Calculated properties

HSE06 on r2SCAN+rVV10 geometries predicts that an isolated slab with 6 metal-atom layers built from bulk P21/c HfO₂ in the (001) orientation (4 H₂O adsorbed on each surface per 26 Å² cell) (remark: the same calculation in r2SCAN+rVV10 missed its lab check) has a surface energy (mean of both faces, relative to the crystal and free H2O at 0 K) of -0.68 J/m2 and a binding energy per adsorbed H₂O relative to the pristine film (negative for favorable binding) of -0.941 eV.
r2SCAN on r2SCAN+rVV10 geometries gives an unsupported (110) nanosheet comprising 6 cationic layers of t-Hf₀.₅Zr₀.₅O₂ (P42/nmc) (Miller indices referred to a 3.6 × 3.6 × 5.2 Å cell, alternating Hf and Zr planes, 1 O each replaced by 2 F per surface per 26 Å² cell) (remark: not checked against measurements; it may have no barrier to the lower form; only metastable) a surface energy (mean of both faces, relative to the crystal and free HF and H2O at 0 K) of 0.26 J/m2, an E − E_ref (ref.: bulk monoclinic P21/c with isolated HF and H₂O at 0 K) of 183.7 meV per cation, a formation energy of the F-substituted slab from the clean slab and HF with loss of H₂O, per O replaced by 2 F (negative if favourable) of -2.725 eV and a magnitude of the vacuum potential step across the slab of 0.06 eV.
HSE06 on r2SCAN+rVV10 geometries gives a slab model of the orthorhombic Pca21 ZrO₂ (010) surface (free-standing, 6 cation layers) (c is the polar axis, O adatoms bound as peroxide, 1 per 27 Å² on each surface) (remark: not checked against measurements) a surface energy (mean of both faces, relative to the crystal and free O2 at 0 K) of 1.90 J/m2, a formation energy relative to monoclinic P21/c bulk and gas-phase O₂ at 0 K of 592.1 meV per cation, a parent-crystal ΔE vs. bulk monoclinic (P21/c) of 62.7 meV per cation, a ΔE per O added as peroxide (from bare film + O₂, ΔE < 0 favourable) of 0.256 eV, a magnitude of the vacuum potential step across the slab of 0.00 eV and a change in ionization potential relative to the bare film (from the bulk VBM, averaged over both surfaces) of 0.04 eV.